Computed values

Q: What does PBEsol ΔSCF on r²SCAN+rVV10 geometries give for a C atom (in C2H8NOTi; bonded to 3 H and N; one of 2 alike) of the adsorbed product of the step (O)2Ti(NMe2)2* + H2O → (O)2Ti(NMe2)(OH)* + HNMe2 (earlier: Ti(NMe2)4 binds at O-H and loses NMe2 as HNMe2, then the grafted group loses NMe2 as HNMe2 to another O-H) on TiO₂(001) (anatase, hydroxylated, terminal OH at 4.7 nm⁻²) (coverage 0.78 × 10¹⁴ cm⁻²) (remark: its lab check passed, but had no case like this; the real surface's full reconstruction is left out; one NMe2 had taken a further hydrogen beforehand, which the equation doesn't show; the product may have lower forms)?
A: The core-level C 1s binding energy (from the vacuum level of the adsorbate-free surface, calibrated to one measured line) is 292.03 eV.

Task: estimate the PBEsol ΔSCF on r²SCAN+rVV10 geometries result for an O atom (bonded to C, and to 2 Mo of the surface; one of 2 alike) of intact adsorbed tricarbonyl(1,3-cyclohexadiene)ruthenium on (110) surface of molybdenum with a 2×1 superstructure of oxygen in threefold hollows at half-monolayer coverage (coverage 0.89 × 10¹⁴ cm⁻²) (remark: not checked against measurements; a bond of the surface opens).
Answer: core-level O 1s binding-energy shift (relative to O bonded to C in gaseous Ru(chd)(CO)3, after adding the adsorbate-free surface's work function) -2.38 eV

Q: What does rev-vdW-DF2 give for the transition state for diffusion of N into the stepped Ir(211) surface (weakest-bound atom of a 9.6 atoms/nm² N adlayer (7 per supercell), between its preferred adsorption site and its preferred subsurface site in the top 2.15 Å, others still adsorbed)?
A: The vibrational frequency of N in the fixed host (lower of two modes across the path) is 563 cm⁻¹ and the vibrational frequency of N in the fixed host (higher of two modes across the path) is 701 cm⁻¹.

Q: What does HSE06+rVV10 on r²SCAN+rVV10 geometries give for one zirconium atom on an unsupported 1T-phase HfSe₂ monolayer with one selenium vacancy on the upper side (remark: the same calculation in r2SCAN+rVV10 missed its lab check; may not be converged)?
A: The energy relative to the free atom (at the transition state for passing through) is -3.14 eV and the energy relative to an adatom on the pristine sheet (at the transition state for passing through) is 1.62 eV.